Within PBEsol molecular dynamics, one impact of a neutral 25 eV Ne atom on single-layer MoS2 (normal incidence, impact parameters 1.44 Å and 1.89 Å to two topmost S atoms, T = 0 K) (remark: not checked against measurements; one trajectory, not a mean) is found to have a kinetic energy of the transmitted Ne of 3.17 eV and a share of its energy that the transmitted Ne keeps of 12.7 %.